Calculated properties

With DFT (r2SCAN), we obtain for a-SiO₂ with one OH per six Si and one extra Ga atom (charge state +3, averaged over the lowest-energy site in each cell) (remark: this method missed its lab check; the glass is a bond-switching model) a d_NN of Ga of 1.86 Å.